First-principles data

## BaYNiO₄ (space group #107)
r2SCAN+U results
average volume per atom: 13 A^3/atom